{"compound": "Si dangling bond (backed by two N and one O) near the interface of SiO2 on Si3N4", "system": "0.7 Å into the amorphous Si3N4 from interface 2", "method": "HSE06 hybrid DFT", "remark": "one site in one model; shallow levels aren't counted; its depth differs with its charge", "stable defect charge at E_F − E_V = 0, with E_V that of a-Si₃N₄ [e]": 1, "q(E_F = E_CBM), a-Si₃N₄ [e]": -1}